Computed values

compound	system	method	remark	harmonic normal-mode frequency [cm-1]
α-cristobalite SiO2(101) with a single-silanol density of 4.9 nm⁻²	band of the Si-O stretch of O bonded to Hf and Si (mixed with the Hf-O stretch of O bonded to Hf and Si; one mode per cell) at the reacting site before the step O-HfCl3* + tBuOH → O-HfCl2(OtBu)* + HCl (earlier: HfCl4 binds at O-H and loses Cl as HCl), cell area 1.6 nm²	DFT (PBEsol)	such values missed their lab check in r2SCAN+rVV10	1009